When the reaction N-H* + N-Sn(NMe2)3* → (N)2Sn(NMe2)2* + HNMe2 (later ligand exchange; following N-H* + Sn(NMe2)4 → N-Sn(NMe2)3* + HNMe2; the grafted Sn is bonded to one NH of the surface) on β-Si3N4(0001) with 6.0 NH2 and 6.0 NH per nm² (1.50 nm² cell) is calculated with HSE06-D3(BJ)//r2SCAN+rVV10 (remark: not checked against measurements; may be largely strain), the reaction energy ΔE with the products at infinite separation is 0.56 eV, the reaction energy to the bound products, pre-desorption is 0.25 eV and the gaseous product desorption energy is 0.31 eV.